{"formula": "AuTlI4", "sg": "P21/c", "case": "sheet, 1 layer", "xc": "LDA", "ionization energy [eV]": 6.15}
{"formula": "zinc-blende aluminum antimonide", "case": "(110) face, d_slab = 19.6 Å", "xc": "LAK", "conduction band minimum below the vacuum level [eV]": 4.00, "lab value": "electron affinity = 3.65 eV (single crystal, (110) face, photoelectric threshold minus gap)"}
{"formula": "ordered BiSbSe₀.₅S₀.₅Te₂", "case": "ultrathin sheet", "xc": "RPBE+D3", "remark": "doubtful", "conduction band minimum below the vacuum level [eV]": 4.82}
{"formula": "Mg₂TiGeO₆", "sg": "No. 146", "case": "Ti-site Ga (GaTi), substituted fraction x = 1/4", "xc": "r2SCAN", "total spin magnetic moment of the cell [Bohr magnetons]": 1, "largest local spin magnetic moment μ_spin [Bohr magnetons]": 0.100}
{"formula": "ordered Mg₀.₂₅Zn₀.₇₅S₀.₇₅Se₀.₂₅", "sg": "No. 160", "case": "(112̄0) face, d_slab = 9.9 Å", "xc": "PBE", "conduction band minimum below the vacuum level [eV]": 3.61}
{"formula": "InAl₃C₃", "sg": "No. 187", "case": "neutral interstitial Al (Alᵢ), vs. pure elements, 28 atoms/cell", "xc": "MACE-MPA-0 (machine-learned potential)", "formation energy [eV]": -0.41}
{"formula": "Al5P4As", "sg": "Imm2", "case": "(100) surface, 5.8 Å film", "xc": "r2SCAN", "mean nearest-neighbour distance [angstrom]": 2.343, "vertical distance between the film's topmost and bottommost nuclei [angstrom]": 4.435, "shortest interatomic distance [angstrom]": 2.312}
{"formula": "Y₂Zn₁₇", "sg": "No. 166", "xc": "LDA", "mean density of states in a window of roughly ±0.4 eV centred on EF [states/eV per atom]": 0.245}
{"formula": "TiCo", "sg": "R-3m", "xc": "PBE", "mean density of states in a window of roughly ±0.4 eV centred on EF [states/eV per atom]": 1.143, "free-carrier plasma energy averaged over all directions [eV]": 3.191, "intraband plasma frequency ωp (E ∥ ab) [eV]": 3.207, "c-axis Drude plasma frequency [eV]": 3.159, "orientation-averaged ρλ product [10⁻¹⁶ Ω m²]": 11.50, "in-plane ρ0 × λ (⊥ c) [10⁻¹⁶ Ω m²]": 11.72}
{"formula": "eta2-AlCu", "case": "(010) face, d_slab = 6.0 Å", "xc": "r2SCAN", "E_vac − EF [eV]": 4.75}
{"formula": "Pb", "sg": "Fm-3m", "xc": "RPBE", "remark": "doubtful", "mean density of states in a window of roughly ±0.4 eV centred on EF [states/eV per atom]": 0.527}
{"formula": "rhombohedral chromium(III) chloride", "case": "neutral Cl vacancy (VCl), 32-atom supercell", "xc": "r2SCAN+rVV10", "remark": "doubtful", "total spin magnetic moment of the cell [Bohr magnetons]": 0.049, "largest local spin magnetic moment μ_spin [Bohr magnetons]": 3.022}
{"formula": "boron antimonide (BSb)", "case": "B-site Al (AlB) in a sheet, substituted fraction x = 1/16", "xc": "PW91", "remark": "doubtful", "ionization energy [eV]": 4.65}
{"formula": "lithium fluoride (LiF)", "sg": "No. 225", "case": "(110) face, d_slab = 21.3 Å", "xc": "SevenNet-0 (machine-learned potential)", "surface energy per unit area [J/m2]": 0.67, "lab value": "LiF (Fm-3m): surface energy = 0.34 J/m² (single crystal, solid-vapour)"}
{"formula": "Sc3Ga2AlN6", "sg": "Cm", "xc": "PBE", "lattice parameter a [angstrom]": 11.75, "b-axis lattice constant [angstrom]": 3.375, "lattice parameter c [angstrom]": 7.824}
{"formula": "CoCuSi₂", "sg": "No. 31", "xc": "PBE", "V/N [Å^3/atom]": 12.6}